Computed values

monoclinic HfO2 in P21/c, boron at an interstitial site, charge +2, spin 1/2, about C1 symmetry, nucleus: Hf with 7 O at 2.05 to 2.27 Å, 2.91 Å from the atom with the most spin
functional: PBEsol on HSE06 geometries
remark: this charge is never the stable one; the isotropic part lacks core polarization
¹⁷⁷Hf isotropic hyperfine parameter a_iso: 23.9 MHz
¹⁷⁷Hf anisotropic hyperfine parameter b (A∥ = a + 2b): 5.93 MHz

Cu2O(100) model of the Cu native oxide, with 5.6 bridging OH sites per nm², reaction C5H7O2* + H* → Hacac at a full inhibitor layer of acetylacetone (enol) (bound by Hacac + OH* → C5H7O2* + H2O; 2.8 per nm²), A = 1.43 nm² per cell
functional: HSE06-D3(BJ)//r2SCAN+rVV10
remark: r2SCAN+rVV10 missed its lab check on layers' densities and losses; its electronic state is in doubt
overall reaction energy to the desorbed, non-interacting products: 3.79 eV
ΔE_des (gaseous product): 1.57 eV

InGaZnO4 in P2/m, substitutional phosphorus impurity at the oxygen site, Ga and Zn ordered in rows, charge 0, spin 1/2, on the O site with 2 Ga and 2 Zn at a mean 2.03 Å, about Cs symmetry, nucleus: Ga with 3 O at 1.84 to 1.90 Å and 1 P at 2.21 Å, 2.21 Å from the atom with the most spin, mean of 2 alike
functional: PBEsol on HSE06 geometries
remark: this charge is never the stable one; the isotropic part lacks core polarization
⁶⁹Ga isotropic hyperfine coupling: -58.1 MHz
⁶⁹Ga anisotropic hyperfine parameter b (A∥ = a + 2b): -1.09 MHz

HCHO on β-Mo2N(001) with both Mo and N atoms in the terminating layer
functional: rev-vdW-DF2
remark: this method missed its lab check on binding energies
adsorption free energy in the harmonic approximation at 200 °C and 10 Pa: -1.03 eV
adsorption free energy in the harmonic approximation at 300 °C and 10 Pa: -0.77 eV
adsorption free energy in the harmonic approximation at 400 °C and 10 Pa: -0.51 eV

bimolecular oxidative-addition reaction between Co(CO)3(g) and N2H4(g) producing Co(NH2)2(CO)3(g)
functional: transition-state theory with Eckart tunneling on CCSD(T)//ωB97X-D3(BJ)
remark: the same calculation in ωB97M-V missed its lab check on rates; a large T1 diagnostic; may be far slower at low pressure; its basis overbinds saddles with such heavy atoms, so the barrier is probably too low
common logarithm of the high-pressure limiting rate coefficient in cm³ molecule⁻¹ s⁻¹ at 100 °C: -19.8
common logarithm of the high-pressure limiting rate coefficient in cm³ molecule⁻¹ s⁻¹ at 200 °C: -18.9
common logarithm of the high-pressure limiting rate coefficient in cm³ molecule⁻¹ s⁻¹ at 300 °C: -18.2
common logarithm of the high-pressure limiting rate coefficient in cm³ molecule⁻¹ s⁻¹ at 400 °C: -17.6

Si3N4, struck Si lattice atom, β-Si3N4 lattice, 182 atoms, T = 0 K, one run, 22.6 eV primary knock-on atom with 4 bonds to N, launched about 3° from directly towards one bond partner, at 3° to the vector to a bonded neighbour and 90° to c, aimed to pass 0.1 Å from the N atom 1.7 Å ahead
functional: RPBE on r2SCAN geometries
remark: not checked against measurements
highest potential energy of any trajectory frame, referenced to the ideal crystal: 15.48 eV

the reaction MoCp(CO)2(NO)* → MoCp(CO)2* + NO* on Mo(110) precovered with 4.6 H per nm², 1.75 nm² cell
functional: harmonic transition-state theory on r2SCAN+rVV10//rev-vdW-DF2
remark: the same calculation in rev-vdW-DF2 missed its lab check on clean surfaces' barriers; only an estimate, as no saddle converged; may be too fast, as any rise to the separated fragments isn't counted
log10 of the forward rate coefficient in s⁻¹ at 200 °C: 6.6
log10 of the forward rate coefficient in s⁻¹ at 300 °C: 7.7
log10 of the forward rate coefficient in s⁻¹ at 400 °C: 8.5
log10 of the unblocked reaction probability per gas-surface encounter at 300 °C (no blocking by the layer): 0.0

baddeleyite (ZrO2), substitutional tin impurity at the zirconium site, charge +1, spin 1/2, about C1 symmetry, nucleus: Zr with 7 O at 2.05 to 2.27 Å, 2.27 Å from the atom with the most spin
functional: DD-PBE0 on HSE06 geometries
remark: the isotropic part is numerically unsure by about 3 MHz; the isotropic part lacks core polarization
⁹¹Zr Fermi contact term A_iso: 7.72 MHz

Si–O bond cleavage in the silicon oxynitride cluster model Si(OSiH3)2(NH2)-OSiH3 by HF together with H3O⁺ in aqueous solution, 3 additional explicit water molecules, 1 M preassociated etchant, alternative associative pathway, not the lowest path found
functional: ωB97M-V/C-PCM//B3LYP-D4
remark: this method missed its lab check
largest free energy barrier at 25 °C measured from the reactants or any preceding minimum: 32.2 kJ mol⁻¹

amorphous multicomponent oxide with In, Ga and Zn cations in a mole ratio of 2:1:2, O atom (bonded to 2 Ga and 1 Zn; 2.79 Å from the defect) at an O vacancy holding one H (charge -1; as H on metal; the missing O was bonded to 1 In, 1 Ga and 2 Zn; nearest metals Ga at 1.5 Å, In at 1.9 Å, Zn at 2.2 Å, In at 3.0 Å and In at 3.6 Å)
functional: LAK on r2SCAN geometries
remark: such values missed their lab check; a learned potential made the glass; metals trap two of the electrons, and in HSE06 such forms are almost never as stable as charge +1
electric quadrupole coupling constant C_Q of the O-17 nucleus: 4.66 MHz

hexagonal GaN, nitrogen vacancy next to a substitutional lithium impurity at the gallium site, net magnetization 1 μB (q = 0), 0 μB (q = -1), metastable geometry for q = -1
functional: HSE
remark: one charge is never the lowest (negative U); such values missed their lab check
relaxation energy in charge state 0, from the equilibrium geometry of charge state -1: 0.89 eV
Huang–Rhys factor in charge state 0, starting from the geometry of charge state -1: 37
effective phonon energy at charge 0, 0/-1 configuration coordinate: 21 meV
relaxation energy in charge state -1, from the equilibrium geometry of charge state 0: 1.02 eV
Huang–Rhys factor in charge state -1, starting from the geometry of charge state 0: 37
effective phonon energy at charge -1, 0/-1 configuration coordinate: 25 meV

the gas-phase dissociative electron attachment e⁻ + MoBr(CO)3 → Mo(CO)3 + Br⁻
functional: PBE0-D3(BJ)//ωB97X-D3(BJ)
remark: not checked against measurements
thermochemical reaction threshold ΔE(0 K): -0.21 eV

InN in P63mc, Ge substituting for N at the I2 intrinsic stacking fault on (0001), charge state -1
functional: r²SCAN
remark: not checked against measurements
dopant segregation energy at the site closest to the fault plane, taken from the side of the polar fault with the lower dopant energy, negative values meaning segregation is favored: -0.089 eV

IrAl in Pm-3m, random vacancies on the Al sublattice, Al-site fraction 24%, overall site fraction 11.8/100, no phonons, direction-averaged
functional: PBEsol + Kubo-Greenwood
remark: not checked against measurements; spin-orbit coupling, which is left out, would probably raise it
ρ_res: 41.1 μΩ cm
ratio of residual resistivity ρ0 to defect content: 3.5 μΩ cm per % of sites

NiOI⁻(g) → NiI⁻(g) + O(g)
functional: ωB97M-V//ωB97X-D3(BJ)
remark: not checked against measurements; a ground state's spin is unsure
ΔE_diss(0 K): 5.02 eV

ZB InP, substitutional tantalum impurity at the indium site, neutral charge state, spin moment 2 μB, defect density 1×10²⁰ cm⁻³
functional: HSE06 (partly with r2SCAN force constants) + T-matrix and Boltzmann transport
remark: the same calculation in r2SCAN missed its lab check; leaves out scattering by the defect's spin or reorientation; from a small supercell, whose images affect the defect strongly
average inverse relaxation time for phonon-defect scattering at 0.5 THz (force-constant change ΔK only): 0.013 ns⁻¹
average inverse relaxation time for phonon-defect scattering at 1 THz (force-constant change ΔK only): 0.29 ns⁻¹
average inverse relaxation time for phonon-defect scattering at 1.5 THz (force-constant change ΔK only): 2.8 ns⁻¹
average inverse relaxation time for phonon-defect scattering at 2 THz (force-constant change ΔK only): 19 ns⁻¹
average inverse relaxation time for phonon-defect scattering at 3 THz (force-constant change ΔK only): 18 ns⁻¹